DFT results

r2SCAN gives Fe substituting for Ru in NbRuNiAl (F-43m) (1 in 8) a DOS near E_F (about ±0.4 eV) of 0.423 states/eV per atom, a spin polarization near the Fermi level of 2.16 %, a total spin moment m_s of the cell of 15.69 μ_B and a maximum site-projected spin moment of 1.639 μ_B.
LDA predicts that a neutral Ir-on-W antisite in WIr3 (Pm-3m) (32-atom cell) has a DOS near E_F (about ±0.4 eV) of 0.749 states/eV per atom.
PBEsol predicts that Fe4AsPO11 (P1) (remark: not the ground state) has a DOS near E_F (about ±0.4 eV) of 0.481 states/eV per atom, a spin polarization near the Fermi level of -54.95 %, a maximum site-projected spin moment of 3.983 μ_B and a Fe4As2O11–Fe4P2O11 mixing energy (P-1 endmembers as reference) of 2.062 meV/atom.
PBEsol gives a neutral Ge vacancy in Ca2RhGeSn (C2/m) (30-atom cell) a DOS near E_F (about ±0.4 eV) of 0.534 states/eV per atom.
HSE06 predicts that neutral Ca_Ni in calcium palladium nickel boride (CaPdNi3B) (P6/mmm) (36-atom cell) has a DOS near E_F (about ±0.4 eV) of 0.268 states/eV per atom.
r2SCAN predicts that Cu_Ru in calcium ruthenium zinc boride (CaRu2Zn2B) (P4/mmm) (1 in 8) has a DOS near E_F (about ±0.4 eV) of 0.481 states/eV per atom.
HSE12s predicts that Cd substituting for Mg in CaMg4Sn3 (P4/mmm) (6.25% Cd) has a DOS near E_F (about ±0.4 eV) of 0.183 states/eV per atom.
SOGGA11 gives Sb_Pd in B2 PdCu (Pm-3m) (1 in 16) (remark: doubtful) a DOS near E_F (about ±0.4 eV) of 0.656 states/eV per atom.
LAK gives lanthanum palladium phosphide (LaPdP) (P63/mmc) (remark: doubtful) a DOS near E_F (about ±0.4 eV) of 0.342 states/eV per atom.
HSE06 predicts that neutral Au_Ag (site 2 of 2) in PdAu12Ag3 intermetallic (P4/mmm) (32-atom cell) has a DOS near E_F (about ±0.4 eV) of 0.252 states/eV per atom.
r2SCAN predicts that CuMnFe4O8 (F-43m) has a DOS near E_F (about ±0.4 eV) of 0.451 states/eV per atom, a spin polarization near the Fermi level of 62.34 % and a maximum site-projected spin moment of 4.064 μ_B.
r2SCAN+rVV10 gives Mo_Fe (next to 8 Co and 4 Ni) in Fe2Co3Ni3 intermetallic (P-4m2) (1 in 8) a DOS near E_F (about ±0.4 eV) of 0.661 states/eV per atom, a spin polarization near the Fermi level of -47.51 %, a total spin moment m_s of the cell of 46.99 μ_B and a maximum site-projected spin moment of 3.075 μ_B.